Simulation summary

Task: estimate the r2SCAN result for neutral Vac_B (next to 3 N and 1 P) in B2NP (R3m) (28-atom cell, chemical potentials of the pure elements) (remark: doubtful).
Answer: energy of formation 1.06 eV